Within RPBE on r²SCAN geometries, Al on Ti's site in amorphous TiSi (mean over sites) (remark: not checked against measurements; a learned potential made the glass; some hops end in hardly any well; sites were chosen for an easy hop of the host's atom) is found to have a migration energy for exchange with a neighbouring Ti vacancy of 0.20 eV. Within PBEsol on r²SCAN geometries, Sn substituting for Ti in amorphous TiN (site average) (remark: not checked against measurements; a learned potential made the glass; sites were chosen for an easy hop of the host's atom) is found to have a migration energy for exchange with a neighbouring Ti vacancy of 0.69 eV.